First-principles data

Formula; Space group; Case; Method; Result
P4Ta2O11; P-1, no. 2; -; HSE12s; calculated min. direct gap 3.379 eV
Li2CdSiS3Te; Cm, no. 8; -; PET-MAD-S 1.6 (machine-learned potential); "GH 18.56 GPa; polycrystalline Young's modulus (Hill) 48.24 GPa; Poisson's ratio (Voigt–Reuss–Hill average) 0.299; polycrystalline longitudinal sound velocity 4.325 km s⁻¹; polycrystalline transverse sound velocity 2.315 km s⁻¹; Debye temperature derived from elastic moduli 272.0 K"
CoAg3Cu2 intermetallic; C2/m, no. 12; spins 120° spiral; PBEsol; total magnetic moment per atom 0.0 Bohr magnetons per atom
Ba4ZrTaRu2O12; R-3m, no. 166; -; r2SCAN+D3(BJ); total magnetic moment per atom 0.1 Bohr magnetons per atom